First-principles data

r2SCAN on r2SCAN+rVV10 geometries gives a slab model of the monoclinic HfO2 (100) surface (P21/c, free-standing, 6 cation layers) (with 1 NH3 taken up on each face per 27 Å² cell) (remark: not checked against measurements) a γ_surf (mean of both faces, relative to the crystal and free NH3 at 0 K) of 1.01 J m⁻², a formation energy relative to monoclinic P21/c bulk and gas-phase NH3 at 0 K of 287.2 meV per cation and an adsorption energy per NH3 relative to the bare film (negative if favorable) of -1.613 eV.

r2SCAN on r2SCAN+rVV10 geometries predicts that a Pca2_1 ZrO2 (010) slab in vacuum (6 cation layers) (polar axis c, with 1 × (O added as a peroxide) on each face per 27 Å² cell) (remark: not checked against measurements) has a γ_surf (mean of both faces, relative to the crystal and free O2 at 0 K) of 1.92 J m⁻², a formation energy relative to monoclinic P21/c bulk and gas-phase O2 at 0 K of 584.8 meV per cation, a bulk energy of the parent phase with respect to monoclinic P21/c bulk of 50.0 meV per cation, an adsorption energy per O atom as peroxide, relative to the bare film and O2 (negative if favorable) of 0.092 eV and a vacuum-level difference ΔE_vac between the two sides (absolute value) of 0.00 eV.

PBEsol on r2SCAN+rVV10 geometries predicts that a free-standing (001) film of 4 cation layers cut from polar orthorhombic (Pca21) Hf0.5Zr0.5O2 (polar axis c, Hf and Zr in alternate planes, with 1 × (OH⁻ added on the positive face and H⁺ added on the negative face) per 26 Å² cell) (remark: not checked against measurements) has a γ_surf (mean of both faces, relative to the crystal and free H2O at 0 K) of 1.18 J m⁻², a formation energy relative to monoclinic P21/c bulk and gas-phase H2O at 0 K of 542.9 meV per cation and a bulk energy of the parent phase with respect to monoclinic P21/c bulk of 55.8 meV per cation.

r2SCAN on r2SCAN+rVV10 geometries predicts that a (11-20)-cut slab of B4 (wurtzite, P63mc) GaN with 16 cationic layers and vacuum on both sides (bare) (remark: not checked against measurements) has a γ_surf (mean of both faces) of 1.96 J m⁻², an E − E_bulk(wurtzite, P63mc) of 219.2 meV per cation and a vacuum-level difference ΔE_vac between the two sides (absolute value) of 0.01 eV.

HSE06 on r2SCAN+rVV10 geometries gives a free-standing (110) film of 4 cation layers cut from rutile (P42/mnm) TiO2 (2×1 cell, with 1 H2O taken up on each face per 38 Å² cell) (remark: the same calculation in r2SCAN+rVV10 missed its lab check) a γ_surf (mean of both faces, relative to the crystal and free H2O at 0 K) of 0.19 J m⁻² and an adsorption energy per H2O relative to the bare film (negative if favorable) of -0.683 eV.

rev-vdW-DF2 predicts that the (10-11) facet of WAl5 intermetallic (P6_322) (outer planes as cut: Al/Al/Al/Al at depths of 0.0/0.3/0.6/1.0 Å, number 2 by rising energy of 3 such terminations, which differ deeper down) (remark: not checked against measurements) has a γ_surf (at mid-range chemical potentials) of 1.59 J m⁻², a γ_surf (Al-poor limit) of 1.58 J m⁻² and a γ_surf (Al-rich limit) of 1.60 J m⁻².

rev-vdW-DF2 gives the (110) facet of VAl3 intermetallic (I4/mmm) (outer planes as cut: AlV/Al2/AlV/Al2 at depths of 0.0/1.3/2.7/4.0 Å, axes: 3.8 × 3.8 × 8.3 Å) (remark: not checked against measurements) a γ_surf (at mid-range chemical potentials) of 2.54 J m⁻², a γ_surf (Al-poor limit) of 2.42 J m⁻² and a γ_surf (Al-rich limit) of 2.67 J m⁻².